First-principles data

1. RuAl (CsCl structure) Σ3 (111)[11̄0] STGB containing interstitial H, number of solute atoms per unit GB area = 1.62 nm⁻²: DFT (PBEsol) (remark: not checked against measurements) segregation energy relative to the equivalent site in bulk RuAl (negative if bound), most stable site -0.06 eV